Simulation summary

According to harmonic transition-state theory on optB88-vdW//rev-vdW-DF2, dissociation of adsorbed C2H6 into C2H5* and H* on Si-terminated t-WSi2(112) (tetragonal) (remark: the same calculation in rev-vdW-DF2 missed its lab check on barriers) has a log10 of the forward rate coefficient in s⁻¹ at 200 °C of -2.3, a log10 of the forward rate coefficient in s⁻¹ at 300 °C of 0.0, a log10 of the forward rate coefficient in s⁻¹ at 400 °C of 1.7, a log10 k_b (s⁻¹ per site, unit coverages) at 300 °C of -6.5 and a common logarithm of the reaction probability per molecule striking the surface from the gas at 300 °C of -11.5.
According to transition-state theory on r2SCAN+rVV10, a single Cu adatom on Cu(111) with the in-plane lattice compressed by 1.5% in both directions (remark: not checked against measurements; only a scale, as the barrier is under 3 kT) has a site-to-site jump frequency per path along the easiest direction at 25 °C of 2.7e+11 s⁻¹, a site-to-site jump frequency per path along the easiest direction at 100 °C of 4e+11 s⁻¹, a site-to-site jump frequency per path along the easiest direction at 250 °C of 6.3e+11 s⁻¹ and a site-to-site jump frequency per path along the easiest direction at 400 °C of 8.1e+11 s⁻¹.
According to ωB97M-V//ωB97X-D3(BJ), the gas-phase dissociative electron attachment e⁻ + Rh(OMe)2 → Rh(OMe) + OCH3⁻ (remark: not checked against measurements) has a thermochemical onset at 0 K of 1.44 eV.
According to r2SCAN on r2SCAN+rVV10 geometries, the adsorbed product of the step O-Hf(NEtMe)3* + glycol → O-Hf(NEtMe)2(OCH2CH2OH)* + HNEtMe (earlier: Hf(NEtMe)4 binds at O-H and loses NEtMe as HNEtMe) on α-cristobalite SiO2(101) with 4.9 Q³ silanols/nm² (coverage 0.61 × 10¹⁴ cm⁻²) (remark: the product may have lower forms) has an adsorption-induced vacuum level shift ΔE_vac (relative to the surface without adsorbate) of -0.71 eV.
According to DFT-HSE06, single Au adatom on a freestanding 1T-ZrSe2 monolayer (remark: such sites, shapes and spins missed their lab check) has an out-of-plane height of Au above the monolayer's outer atomic plane in the 0 charge state of 0.49 Å, a net Bader charge of Au in the 0 charge state of -0.17 e, an overall spin moment when the charge is -1 of 0.0 μB, a nearest-neighbor Au–Se distance in charge state -1 of 2.54 Å, an out-of-plane height of Au above the monolayer's outer atomic plane in the -1 charge state of 0.35 Å and a net Bader charge of Au in the -1 charge state of -0.32 e.
At the scalar-relativistic r2SCAN level, an isolated Fe⁰–Pt⁰ atom pair (putative electronic ground state) shows an E(HOMO) at a distance of 0.3 Å of -6.40 eV, an E(HOMO) at a distance of 0.35 Å of -5.85 eV, an E(HOMO) at a distance of 0.4 Å of -4.69 eV, an E(HOMO) at a distance of 0.45 Å of -4.66 eV, an E(HOMO) at a distance of 0.5 Å of -4.49 eV and an E(HOMO) at a distance of 0.6 Å of -5.48 eV.
At the PBEsol on r2SCAN+rVV10 geometries level, a wurtzite AlN(0001) slab between two IrAl(110) contacts held at equal potential (8 cation planes in the film, lattice mismatch taken up by straining the CsCl-type IrAl, sharp-interface monodomain model) (remark: the same calculation in HSE06 missed its lab check; the electrode is strained by up to 5.8%; sensitive to the k-mesh) shows an electron Schottky barrier height with polarization pointing away from the interface of 2.57 eV, a φ_Bn at the interface where P points from the film into the electrode of 2.58 eV, a hole barrier height for polarization directed away from the interface of 1.65 eV and a hole barrier Φ_h at the interface with positive bound polarization charge of 1.64 eV.
According to PBE0-D3(BJ), the gas-phase reaction Si(iBu)(OMe)3 → SiH(OMe)3 + Me2C=CH2 (remark: not checked against measurements) has a Δ‡H at 298 K (one step) of 292.1 kJ mol⁻¹ and an activation entropy ΔS‡ at T = 298 K and p = 1 bar for a single step of -22 J/(mol K).
According to transition-state theory on rev-vdW-DF2//r2SCAN+rVV10, the etch step CHF3(g) → CHF2 (on 1 O) + F (on 2 Zn) (CHF3 breaking its C-F bond) on wurtzite-phase ZnO (10-10) surface without adsorbates (1.34 nm² surface cell) (remark: not checked against measurements; a lower path may exist) has a log10 of the reaction rate per free site in s⁻¹ from the gas phase at 1 Torr and 25 °C of -24.0, a log10 of the reaction rate per free site in s⁻¹ from the gas phase at 1 Torr and 250 °C of -12.8, a log10 of the reaction rate per free site in s⁻¹ from the gas phase at 1 Torr and 600 °C of -6.6, a log10 of the rate constant in s⁻¹ for reaction from the adsorbed state at 25 °C of -19.8, a log10 of the rate constant in s⁻¹ for reaction from the adsorbed state at 250 °C of -5.9 and a log10 of the rate constant in s⁻¹ for reaction from the adsorbed state at 600 °C of 1.5.
According to RPBE//rev-vdW-DF2, CH3CHCHC(CH3)O on Al/Ir-terminated IrAl(110) (remark: the same calculation in rev-vdW-DF2 missed its lab check) has a chemisorption or physisorption energy (negative if bound) of -0.39 eV and a reaction energy to form it from the gases CH4, H2O and H2 of 5.57 eV.
According to PBEsol on HSE06 geometries, a complex of Mg replacing Ga and a H interstitial in β-gallia (charge +1, spin 1/2, on the Ga site with 6 O at a mean 2.00 Å, about C1 symmetry, nucleus: Ga with 4 O at 1.80 to 1.92 Å, 1.92 Å from the atom with the most spin) has a ⁶⁹Ga quadrupolar coupling constant C_Q of 24.2 MHz and a net unpaired spin inside the atomic Voronoi polyhedron of -0.003 electrons.
According to DFT-r2SCAN, an In atom (neighbours O at 2.12, 2.13, 2.16, 2.18 and 2.34 Å; H at 1.98 Å; nearest metal In at 3.16 Å; 1.98 Å from the defect) at interstitial H (charge -1; as H on metal; nearest metals In at 2.0 Å, In at 2.0 Å, In at 2.7 Å, In at 3.1 Å and In at 3.2 Å) in a-InZnO (In:Zn = 5:1) (remark: such values missed their lab check, which had only other elements; a learned potential made the glass; usually not the lowest form at this charge; includes a lasting rearrangement of the glass; the sign means little, as η is near 1) has a QCC C_Q for In-115 of -148 MHz and an asymmetry η_Q of the quadrupole coupling tensor of 0.98.
According to DFT-r2SCAN, Ru migration by the vacancy mechanism in Ta2AlC (P63/mmc) (on Al's site, paired with a vacancy of Al) has a magnetic moment of Ru in the lowest-energy state of 0.0 μB, a relaxation volume in the lowest-energy state of 1.9 Å³, a nearest ruthenium-aluminum separation in the lowest-energy state of 2.55 Å and a nearest ruthenium-tantalum separation in the lowest-energy state of 2.70 Å.
At the LAK on r2SCAN geometries level, an O atom (bonded to 1 In and 3 Zn at 1.97 to 2.12 Å) in a-InZnO (In:Zn = 1:2) (pristine structure from quench run 1) (remark: such values missed their lab check; a learned potential made the glass) shows a ¹⁷O quadrupolar coupling constant C_Q of -1.61 MHz.
At the DFT-PBEsol level, interstitial O solute at the asymmetric 53° boundary with planes (12 -10 -2 3) and (-4 -6 10 13) in hcp Ru (ML-potential energy ranking 135 of 161 (1 = lowest energy), solute loading 0.77 atoms per nm²) (remark: not checked against measurements; may depend on the cell's size) shows a solute segregation energy with respect to the most stable solute site in bulk Ru (negative for attraction) of -0.12 eV.
At the rev-vdW-DF2 level, an ordered monolayer of the phosphonic acid C18H39O3P (R-PO(OH)2 → RPO3H* + ½ H2, R = octadecyl) on bare (110)-oriented molybdenum surface (surface density 4.77 molecules per nm², 1 in each cell) (remark: not checked against measurements) shows a per-molecule reaction energy ΔE_r (from the uncoated surface and gaseous reactant, ΔE_r < 0 favorable) of -4.34 eV, a monolayer formation energy per unit area from the uncoated surface and the gas (negative if favourable) of -20.7 eV/nm² and a surface work function prior to functionalisation of 4.82 eV.
At the DFT-r2SCAN level, an O atom (bonded to 3 In; 3.50 Å from the defect) at an O vacancy holding one H (charge +1; as H on metal; the missing O was bonded to 1 In, 1 Ga and 2 Zn; nearest metals Zn at 1.8 Å, Zn at 2.1 Å, In at 2.5 Å, Ga at 2.9 Å and Zn at 3.4 Å) in amorphous In-Ga-Zn oxide (In:Ga:Zn = 4:2:3) (remark: such values missed their lab check; a learned potential made the glass) shows a ¹⁷O quadrupolar coupling constant C_Q of 5.71 MHz and an asymmetry η_Q of the quadrupole coupling tensor of 0.25.
According to r2SCAN+rVV10, a Pca2_1 ZrO2 (010) slab in vacuum (6 cation layers) (polar axis along c, 2 NH3 adsorbed on each surface per 27 Å² cell) (remark: not checked against measurements) has a normalised mid-film polar displacement δ/δ_bulk along the bulk displacement direction of 105 %, a modulus of the in-plane polar displacement u_IP (cations relative to anions, slab centre) of 0.303 Å and an out-of-plane polar displacement of cations relative to anions at the film centre (magnitude) of 0.000 Å.
According to ωB97X-D3(BJ), gaseous Ga(O)Me (name: methyloxogallium) has a Hirshfeld charge q(Ga) of 0.58 e, a Hirshfeld charge q(O) of -0.54 e and a net Hirshfeld charge on the Me ligand of -0.04 e.
According to r2SCAN+rVV10, the reaction OH* + EtOH → OEt* + H2O (EtOH = ethanol) on amorphous Ta2O5 surface bearing 4.7 OH groups per nm² (1.27 nm² supercell) (remark: this method missed its lab check on barriers; one patch of a glass that a learned potential made; the slab has a lower form) has an activation barrier from the adsorbed state of 0.74 eV and an E_TS − E(separated reactants) of -0.46 eV.
At the DFT-r2SCAN level, Mg replacing Si in beta-silicon nitride (charge 0, Cs symmetry, local vibrational mode: the 5th highest of 6, mostly of atoms other than the defect's Mg, in a phonon gap) (remark: its lab check passed, but had no case like this; a nearby empty level may soften the modes too much) shows a vibrational frequency in the harmonic approximation of 823 1/cm, a harmonic wavenumber ν̃ of the ²⁶Mg-labelled defect (²⁶Mg replacing ²⁴Mg) of 820 1/cm and a harmonic LVM frequency for ¹⁵N instead of ¹⁴N at one nitrogen located 1.92 Å from the defect magnesium of 808 1/cm.
At the r2SCAN + T-matrix and Boltzmann transport level, Co on a lattice site in c-silicon (neutral charge state with 1 unpaired electron) (remark: this method missed its lab check; leaves out scattering by the defect's spin or reorientation; rough, as its electronic state depends on the k-points) shows a critical defect concentration for a 10% drop in κ_L at 300 K of 6.9e+17 cm^-3 and a critical defect concentration for a 50% drop in κ_L at 300 K of 2.2e+19 cm^-3.
At the ωB97M-V/C-PCM//B3LYP-D4 with no outer waters and a literature proton hydration energy level, the aqueous half-reaction [Ni(OH)3(H2O)3] + e⁻ ⇌ [Ni(OH)3(H2O)3]⁻ (remark: the same calculation in ωB97M-V/SMD missed its lab check) shows a standard reduction potential on the SHE scale of 0.90 V.
According to HISS, a Ga dangling bond (backed by three N) with added H near the interface of SiO2 on GaN(1-100) (0.6 Å into the GaN from interface 1) (remark: one site in one model; a lower structure may be missing; the passivant doesn't stay bonded at the defect; the defect moves or rebonds away from this site; not checked against measurements) has a binding energy with respect to atomic H (positive = exothermic binding), q = +1 → +1 of 1.72 eV, an energy released on binding a free H atom when E_F lies at the top of the GaN valence band of 4.49 eV and a hydrogen binding energy referenced to the isolated atom (Fermi energy at the center of the GaN bandgap, positive if favorable) of 2.46 eV.